First-principles data

## strontium peroxide(100) surface (No. 71), slab thickness = 18.9 Å
r²SCAN+D3(BJ)-ATM results
specific surface energy: 1.00 J/m2

## RuBa2NaO6(110) surface (No. 225), slab thickness = 5.8 Å
r2SCAN meta-GGA results
specific surface energy: 0.66 J/m2

## IrCrVSi(110) surface (No. 216), slab thickness = 8.2 Å
PET-OMat-S (machine-learned potential) results
specific surface energy: 2.09 J/m2

## Cu2PtFe(100) surface (No. 119), slab thickness = 7.4 Å
vdW-DF-C09 results
remark: doubtful: it includes the strain energy of another functional's geometry
specific surface energy: 2.49 J/m2

## Au5ScY4(110) surface (No. 123), slab thickness = 4.9 Å
r2SCAN meta-GGA results
specific surface energy: 1.09 J/m2

## GaRhCaSr(11-20) surface (No. 160), slab thickness = 10.6 Å
r2SCAN meta-GGA results
specific surface energy: 0.77 J/m2

## Y2ScIn2 (P4/mbm), (100) surface, 11.7 Å film
r²SCAN+D3(BJ) results
specific surface energy: 1.59 J/m2

## CaIrO3 (Pnma), (001) surface, 10.5 Å film
HSE06 hybrid DFT results
remark: doubtful: it includes the strain energy of another functional's geometry
specific surface energy: 1.61 J/m2

## Cr2W6V3(110) surface (No. 12), slab thickness = 12.7 Å
N12 results
remark: doubtful: it includes the strain energy of another functional's geometry
specific surface energy: 3.56 J/m2

## BiCuS2(100) surface (No. 43), slab thickness = 7.6 Å
DFT-LDA results
remark: doubtful: it includes the strain energy of another functional's geometry
specific surface energy: 0.34 J/m2

## DyTaO4 (P2/c), (010) surface, 5.4 Å film
MACE-MPA-0+D3(BJ) (machine-learned potential) results
remark: not the ground state
specific surface energy: 0.89 J/m2

## Al3Fe2Ru(110) surface (No. 123), slab thickness = 4.1 Å
HISS results
remark: doubtful: it includes the strain energy of another functional's geometry
specific surface energy: 1.67 J/m2

## Cr6W7(10-11) surface (No. 166), slab thickness = 4.1 Å
HSE06 hybrid DFT results
remark: doubtful: it includes the strain energy of another functional's geometry
specific surface energy: 2.63 J/m2

## BiGaSr(010) surface (No. 62), slab thickness = 9.7 Å
PBEsol+D3(BJ) results
remark: doubtful: it includes the strain energy of another functional's geometry
specific surface energy: 0.89 J/m2

## Ta2NbMo5 (I4/mmm), (100) surface, 4.5 Å film
r2SCAN meta-GGA results
specific surface energy: 2.92 J/m2

## AlAg(001) surface (No. 59), slab thickness = 18.9 Å
TM results
remark: doubtful: it includes the strain energy of another functional's geometry
specific surface energy: 1.80 J/m2

## Y2OS2(001) surface (No. 14), slab thickness = 6.7 Å
DFT (PBEsol) results
specific surface energy: 0.86 J/m2

## CoLaSb2(101) surface (No. 129), slab thickness = 8.0 Å
r2SCAN meta-GGA results
specific surface energy: 0.77 J/m2

## BaCu2Se2 (Pnma), (001) surface, 10.6 Å film
r2SCAN meta-GGA results
specific surface energy: 0.63 J/m2

## GaTi3(100) surface (No. 59), slab thickness = 4.6 Å
WC results
remark: doubtful: it includes the strain energy of another functional's geometry
specific surface energy: 2.11 J/m2

## MgLa3Al (Cmcm), (001) surface, 10.9 Å film
BLYP results
remark: doubtful: it includes the strain energy of another functional's geometry
specific surface energy: 0.58 J/m2

## Ni3Ti3Ge2Si(10-10) surface (No. 189), slab thickness = 10.7 Å
r2SCAN meta-GGA results
specific surface energy: 2.34 J/m2

## Ni2Fe2Mn(110) surface (No. 123), slab thickness = 6.9 Å
r2SCAN meta-GGA results
specific surface energy: 2.14 J/m2

## HgSnS2(11-20) surface (No. 164), slab thickness = 10.9 Å
DFT (PBEsol) results
specific surface energy: 0.33 J/m2

## InCaF6(001) surface (No. 225), slab thickness = 17.2 Å
r2SCAN meta-GGA results
specific surface energy: 0.29 J/m2

## pilsenite (Bi4Te3), (11-20) surface plane, slab thickness = 6.7 Å
DFT (PBEsol) results
specific surface energy: 0.46 J/m2

## GaRbP(010) surface (No. 12), slab thickness = 4.0 Å
HSE06 hybrid DFT results
specific surface energy: 0.30 J/m2

## La2NSeF (C2/m), (110) surface, 7.6 Å film
HSE06 hybrid DFT results
remark: doubtful: the cells may differ in a second way, such as a distortion that only some of them made, so their differences needn't come from the stated change
specific surface energy: 1.03 J/m2

## Rh2YB2C(100) surface (No. 139), slab thickness = 7.5 Å
HSEsol results
remark: doubtful: it includes the strain energy of another functional's geometry
specific surface energy: 2.17 J/m2

## SrNa2O2(11-20) surface (No. 164), slab thickness = 5.6 Å
HSE06 hybrid DFT results
specific surface energy: 0.94 J/m2

## MoV11(001) surface (No. 71), slab thickness = 6.3 Å
HSE06 hybrid DFT results
remark: doubtful: it includes the strain energy of another functional's geometry
specific surface energy: 2.82 J/m2

## LiNi2Si (Fm-3m), (110) surface, 7.7 Å film
mBEEF results
remark: doubtful: it includes the strain energy of another functional's geometry
specific surface energy: 1.44 J/m2